| compound | case | theory | remark | built-in voltage (top electron barrier minus bottom, at zero displacement field) [V] |
|---|---|---|---|---|
| ferroelectric o-phase (Pca21) Hf0.5Zr0.5O2 (001) layer between two grounded Ti-terminated TiN (111) contacts | 8 cation planes thick, ordered alloy, rock-salt TiN strained to fit the film, abrupt single-domain model, polarization counted from cubic fluorite, with 1/2 F added for each outermost cation at its top interface | LDA on r²SCAN+rVV10 geometries | not checked against measurements; sensitive to spin; such voltages were far off in lab checks, mostly with the wrong sign | 0.08 |
| ferroelectric o-phase (Pca21) Hf0.5Zr0.5O2 (001) layer between two grounded O-terminated RuO2 (100) contacts | 8 cation planes thick, ordered alloy, rutile RuO2 strained to fit the film, abrupt single-domain model, polarization counted from cubic fluorite, with 1/2 O removed and 1/2 F added for each outermost cation at its top interface | r²SCAN+rVV10 | not checked against measurements; an electrode reconstructed; sensitive to spin; such voltages were far off in lab checks, mostly with the wrong sign | -0.18 |
| a shorted capacitor of polar (Pca21) ZrO2 (001) between W(110) electrodes | 8 cation planes thick, bcc W strained to fit the film, abrupt single-domain model, polarization counted from cubic fluorite, with 1/2 H added for each outermost cation at its top interface | PBEsol on r²SCAN+rVV10 geometries | not checked against measurements; such voltages were far off in lab checks, mostly with the wrong sign | -0.09 |
| short-circuited capacitor of tetragonal P4mm PbZr0.5Ti0.5O3(001) with Rh-terminated RhAl(001) electrodes | 16 cation planes thick, ending in (Zr,Ti)O2 below and PbO above, ordered alloy, CsCl-type RhAl strained to fit the film, abrupt single-domain model | r²SCAN+rVV10 | not checked against measurements; the electrode is strained by up to 5.2%; a band edge is near the Fermi level in r2SCAN+rVV10, so carriers may spill into the film; such voltages were far off in lab checks, mostly with the wrong sign | 0.64 |
| orthorhombic (Pca2_1) HfO2(001) ferroelectric capacitor with W(110) electrodes at zero bias | 8 cation planes thick, bcc W strained to fit the film, abrupt single-domain model, polarization counted from cubic fluorite, with 1/2 O added for each outermost cation at its top interface | TASK on r²SCAN+rVV10 geometries | not checked against measurements; such voltages were far off in lab checks, mostly with the wrong sign | 0.02 |
| orthorhombic (Pca2_1) Hf0.5Zr0.5O2(001) ferroelectric capacitor with W(110) electrodes at zero bias | 8 cation planes thick, ordered alloy, bcc W strained to fit the film, abrupt single-domain model, polarization counted from cubic fluorite, with 1/2 O added and 1/2 H added for each outermost cation at its top interface | PBEsol on r²SCAN+rVV10 geometries | not checked against measurements; such voltages were far off in lab checks, mostly with the wrong sign | -0.10 |
| short-circuited metal-insulator-metal stack (metal: Pt(111), insulator: wurtzite Al0.67Sc0.33N(0001)) | 8 cation planes thick, ordered alloy with zigzag chains of the rarer cation, fcc Pt strained to fit the film, abrupt single-domain model, with Al in place of the metal of the electrode's first plane at its top interface | RPBE on r²SCAN+rVV10 geometries | not checked against measurements; an electrode reconstructed; such voltages were far off in lab checks, mostly with the wrong sign | -0.20 |
| a shorted capacitor of polar (Pca21) ZrO2 (001) between Mo(110) electrodes | 8 cation planes thick, bcc Mo strained to fit the film, abrupt single-domain model, polarization counted from cubic fluorite, with 1/2 O removed and 1/2 N added for each outermost cation at its top interface | PBEsol on r²SCAN+rVV10 geometries | not checked against measurements; such voltages were far off in lab checks, mostly with the wrong sign | -0.38 |
| VN(001)/P4mm-BaTiO3(001)/VN(001) capacitor under short-circuit boundary conditions | thickness 16 cation planes, terminations TiO2 (bottom) and BaO (top), VN (rock salt) strained to fit the film, ideal abrupt interfaces, single domain | LDA on r²SCAN+rVV10 geometries | not checked against measurements; carriers spilled into the film in r2SCAN+rVV10, so barriers and fields reflect a pinned band edge, not the interface; such voltages were far off in lab checks, mostly with the wrong sign | -0.11 |
| polar o-phase (Pca21) Hf0.5Zr0.5O2 (001) layer between two grounded Si-terminated CoSi2 (001) contacts | 8 cation planes thick, ordered alloy, fluorite-type CoSi2 strained to fit the film, abrupt single-domain model, polarization counted from cubic fluorite, with 1/2 O added for each outermost cation at its top interface | r²SCAN+rVV10 | not checked against measurements; the electrode is strained by up to 5.1%; such voltages were far off in lab checks, mostly with the wrong sign | 0.27 |
| short-circuited metal-insulator-metal stack (metal: Mo(110), insulator: wurtzite Al0.67Sc0.33N(0001)) | 8 cation planes thick, ordered alloy with zigzag chains of the rarer cation, bcc Mo strained to fit the film, single domain, with Ti in place of the metal of the electrode's first plane at its top interface | RPBE on r²SCAN+rVV10 geometries | not checked against measurements; an interface reacted; such voltages were far off in lab checks, mostly with the wrong sign | -0.52 |
| shorted capacitor with a tetragonal PbTiO3 (001) ferroelectric layer (P4mm) on SrRuO3(001) with SrO termination and under Pd(001) | 17 cation planes thick, ending in TiO2, cubic perovskite SrRuO3 and fcc Pd strained to fit the film, abrupt single-domain model | TASK on r²SCAN+rVV10 geometries | not checked against measurements; sensitive to spin; a band edge is near the Fermi level in r2SCAN+rVV10, so carriers may spill into the film; carriers spilled into the film in r2SCAN+rVV10, so barriers and fields reflect a pinned band edge, not the interface; such voltages were far off in lab checks, mostly with the wrong sign | -0.37 |